According to r²SCAN-D4/SMD//B3LYP-D4, the aqueous cleavage of the Si-O bond of Si(CH3)F2-OSiH3 (a cluster model of a low-k organosilicate) by F⁻ (3 further explicit waters, etchant at 1 mol/L, associative path) (remark: this method missed its lab check) has a ΔGRC relative to isolated reactants (T = 25 °C) of 24.5 kJ/mol, a ΔG of TS1 for Si-F bond formation at 25 °C with respect to the separate reactants of 28.6 kJ/mol, a Gibbs free energy of the intermediate (adduct) relative to the separated reactants at 25 °C of 11.5 kJ/mol and a ΔGPC relative to isolated reactants (T = 25 °C) of 22.4 kJ/mol.
At the r²SCAN+rVV10 level, the reaction Ga(CH3)2* + H* → GaCH3* + CH4(g) (elimination from an adsorbed fragment; the group's CH3 leaves with the other site's H) at two bonded surface atoms (In-H and N-Ga(CH3)2) on otherwise uncovered (10-10) surface of InN (surface cell area 1.61 nm²) (remark: a carrier lies partly on the slab's underside; the surface rearranged as it relaxed) shows a qB(reacting In, TS) of 1.04 e, a qB(reacting H, TS) of -0.01 e, a qB(reacting Ga, TS) of 1.49 e and a qB(reacting C, TS) of -0.39 e.
According to rev-vdW-DF2, the band of the Si-N stretch of NH2 bonded to Si (2 modes per cell) at the reacting site before the step N-HfCl(NH2)2* + NH3 → N-Hf(NH2)3* + HCl (earlier: HfCl4 binds at N-H and loses Cl as HCl, then NH3 replaces the grafted group's Cl with NH2, releasing HCl (twice)) on (0001) face of beta-Si3N4 carrying 6.0 NH2 sites and 6.0 NH sites per nm² (1.5 nm² supercell) has an average length of the stretching bonds of 1.744 Å.
At the HSE06-D3(BJ)//r²SCAN+rVV10 level, the reaction SiH2Cl2(g) → SiHCl2* + H* (dissociative adsorption; SiHCl2 goes to the B atom and H to the Ge atom) at the two atoms of one dimer (bare Ge and bare B) on clean Ge(001)-2×1 (2.56 nm² cell) (remark: not checked against measurements) shows an energy of reaction from isolated reactants to product, at the best site identified of -2.33 eV.
At the r²SCAN+rVV10 level, the reaction Si-O + CH3OH → Si-OCH3 + H-O of one molecule with one Si-O bond in Si27C18O45H54 model of porous organosilicate glass (SiCOH) with two methyls for every three silicon atoms (for one representative 1.61 Å Si–O bond, attacked Si coordinated by 4 O, leaving O by 2 Si, Si–O–Si angle 143°) (remark: the glass is a bond-switching model) shows a theoretical zone-center band gap of the bare supercell before adding the molecule of 6.22 eV, a theoretical Γ-point band gap of the supercell in the pre-reaction complex of 5.42 eV and a theoretical cell bandgap at the Γ point after the reaction of 6.15 eV.
According to HSE06, a Nb dopant on an Al site in α-aluminium oxide (#167) (charge 0, spin 1, about C3 symmetry, nucleus: O with 3 Al at 1.84 to 2.01 Å and 1 Nb at 2.12 Å, 2.12 Å from the atom with the most spin, mean of 3 alike) has a smallest-magnitude principal value of the ¹⁷O hyperfine tensor of -0.78 MHz, a principal component of A(¹⁷O) with the second-largest magnitude of 1.28 MHz, a ¹⁷O principal hyperfine coupling constant (largest in magnitude) of -3.63 MHz and a core contribution to the ¹⁷O Fermi contact term of 0.71 MHz.
At the binary-encounter-Bethe (BEB) theory on G0W0 levels//ωB97X-D3(BJ) level, gaseous TaO(OH) (name: hydroxooxotantalum) (remark: not checked against measurements; spin-contaminated) shows a total electron-impact ionization cross section at 50 eV of 8.54 Å², a total electron-impact ionization cross section at 70 eV of 8.98 Å², a total electron-impact ionization cross section at 100 eV of 8.79 Å², a total electron-impact ionization cross section at 200 eV of 7.15 Å², a total electron-impact ionization cross section at 500 eV of 4.32 Å² and a total electron-impact ionization cross section at 1000 eV of 2.65 Å².
According to PBEsol, diffusion of the Ir self-interstitial along the Σ3 (112)[1-10] symmetric tilt grain boundary in CsCl-type IrAl (remark: not checked against measurements) has an E_seg relative to the same defect in bulk IrAl (negative = bound) of -2.22 eV.
According to ωB97M-V//r²SCAN+rVV10, hydroxylated monoclinic HfO2(001) (7.6 bridging OH per nm²) with adsorbed SF6 (molecular adsorption, coverage 0.95 nm⁻²) (remark: not checked against measurements) has an Ead (negative values indicate attraction to the surface) of -0.36 eV.
According to r2SCAN, a K interstitial in YAl3N4 (#8) (alloy with ordered site occupancies) has a net atomic charge of K from Bader analysis, defect charge state +1 of 0.66 e.
According to r2SCAN, an O atom (bonded to 1 In, 1 Ga and 1 Zn; 3.31 Å from the defect) at an O vacancy holding one H (charge -1; as H on metal; the missing O was bonded to 2 In and 2 Zn; nearest metals Zn at 1.8 Å, Zn at 2.0 Å, In at 2.1 Å, In at 2.6 Å and Zn at 3.8 Å) in InGaZnO4 in the amorphous state (remark: such values missed their lab check; a learned potential made the glass; it may ionize in a larger cell; metals trap two of the electrons, and in HSE06 such forms are almost never as stable as charge +1) has a C_Q (e²qQ/h) of ¹⁷O of 4.94 MHz and an asymmetry parameter η of the electric field gradient tensor of 0.67.
At the rev-vdW-DF2 level, CH3CH(CH3)NCHCNCH(CH3)CH3 adsorbed on Co/Si-terminated CoSi2(110) (remark: this method missed its lab check) shows a formation energy relative to CH4(g), NH3(g) and H2(g) of 5.72 eV.